DFT results

| crystal | space group | case | method | remark | result |
|---|---|---|---|---|---|
| tetragonal AlPt2Cr | #123 | - | MACE-MPA-0 (machine-learned potential) | - | single-crystal elastic constant C44 97.21 GPa; Hill-averaged Poisson ratio 0.330 |
| tetragonal Ag4Ti3 | #139 | - | r²SCAN | - | magnetic moment 0.11 μB per atom |
| orthorhombic ordered Mg0.25Zn0.75S0.25Te0.75 | #38 | - | r²SCAN | - | lattice parameter a 4.262 Å; length of lattice vector b 8.530 Å; c-axis length 12.07 Å |
| trigonal ordered Hf0.5Zr0.5NbN2 (11-20) | #156 | 7.6 Å film | GGA-PBEsol | - | specific surface energy 2.73 J m-2 |
| trigonal Pt2Sn2TaSe10 | #164 | neutral fluorine interstitial defect (F(i)), 45-atom cell | rVV10 | - | mean density of states in a window of roughly ±0.4 eV centred on EF 0.241 states/eV per atom |
| hexagonal Au3Ni2Ti3 | #189 | hafnium dopant on a titanium site (Hf(Ti)), 1 in 9 | r²SCAN | - | substitution energy -0.31 eV |
| tetragonal In12ScSr3 | #123 | neutral antisite scandium on the strontium sublattice (Sc(Sr)) (site 2 of 2), 32-atom cell, from the pure elements | r²SCAN | - | formation energy 0.18 eV |
| tetragonal PtCo2Ni2Fe11 | #123 | middle pair | PBEsol+DMFT | - | maximum dynamically screened moment of a d shell in the paramagnetic state 2.216 Bohr magnetons; maximum short-time (τ = 0) d-shell moment 2.566 Bohr magnetons |
| hexagonal Zr6GeSb2 | #189 | - | r²SCAN | - | lattice parameter a 7.588 Å; c-axis length 3.956 Å; ρ 7.269 g/cm³; average distance from each atom to its closest neighbor 2.865 Å; minimum atomic pair distance r_min 2.713 Å |
| orthorhombic ordered SrPtSb1.5As0.5 | #38 | - | GGA-PBEsol | - | ΔEf -0.78 eV atom⁻¹ |
| tetragonal Ru2YbGe2 (100) | #139 | 4.2 Å film | HSE | doubtful: it includes the strain energy of another functional's geometry | specific surface energy 1.93 J m-2 |
| monoclinic SnIn4O8 | #12 | neutral vacant indium site (Va(In)) (4-fold site), 26-atom cell, from the pure elements | optB88-vdW | - | formation energy 8.25 eV |
| hexagonal Zn3Cu2PtHf3 (10-10) | #189 | 11.8 Å film | HSE | - | computed bandgap energy 0.00 eV |
| orthorhombic LiO (010) | #62 | 9.8 Å film | TASK | - | ionization potential 5.15 eV |
| tetragonal Ru2NbTi | #123 | - | OFR2 | - | computed bandgap energy 0.00 eV |
| monoclinic Ag2Ca3F8 (100) | #10 | 13.3 Å film | LDA | - | E_vac − E_CBM 4.21 eV |